## Ca2CuSi (R3m, no. 160)
r2SCAN+rVV10 results
imaginary part of the dielectric constant due to interband transitions at 3 eV: 4.0
imaginary part of the dielectric constant due to interband transitions at 5 eV: 5.6

## Y4PdAg2Ga (R-3m)
r2SCAN meta-GGA results
imaginary part of the dielectric constant due to interband transitions at 0.5 eV: 60
imaginary part of the dielectric constant due to interband transitions at 0.75 eV: 42
imaginary part of the dielectric constant due to interband transitions at 1 eV: 26
imaginary part of the dielectric constant due to interband transitions at 1.25 eV: 17
imaginary part of the dielectric constant due to interband transitions at 1.5 eV: 12
imaginary part of the dielectric constant due to interband transitions at 2 eV: 9.5

## ScAlGe (Pnma, no. 62)
r2SCAN meta-GGA results
imaginary part of the dielectric constant due to interband transitions at 3 eV: 18
imaginary part of the dielectric constant due to interband transitions at 5 eV: 12

## BaY2Zn6 (P6/mmm, no. 191)
r2SCAN meta-GGA results
imaginary part of the dielectric constant due to interband transitions at 0.5 eV: 82
imaginary part of the dielectric constant due to interband transitions at 0.75 eV: 52
imaginary part of the dielectric constant due to interband transitions at 1 eV: 39
imaginary part of the dielectric constant due to interband transitions at 1.25 eV: 24
imaginary part of the dielectric constant due to interband transitions at 1.5 eV: 16
imaginary part of the dielectric constant due to interband transitions at 2 eV: 9.4